Simulation summary

When Ag solute in intermetallic RuTi [Pm-3m, #221] (rich limits set by the pure elements or spontaneous vacancies, ignoring other compounds) is calculated with r2SCAN (remark: this method missed its lab check; may not be converged with the cell's size; this route is in doubt), the equilibrium activation energy for diffusion by the Ti vacancy mechanism, relative to its most stable site (Ru-rich limit) is 5.02 eV and the equilibrium activation energy for diffusion by the Ti vacancy mechanism, relative to its most stable site (Ti-rich limit) is 8.52 eV.